r2SCAN predicts that MnReO5 (I-4) has a density of 5.47 g/cm³, an energy above competing phases of 88 meV/atom and a cohesive energy of 5.36 eV/atom.